Computed values

In2GaAlSe4S2 in P1
functional: PET-OMat-S (machine-learned potential)
mean atomic volume: 22.9 Å³/atom